First-principles data

* Ta$_{2}$Nb$_{2}$AsBi$_{3}$ (space group #25): HSE density of electronic states g(E) within roughly 0.2 eV on either side of the Fermi level 0.208 states/eV per atom
* Ti$_{2}$S$_{3}$Se (space group #12): r2SCAN+D3(BJ)-ATM cell volume per atom 20 Å³ per atom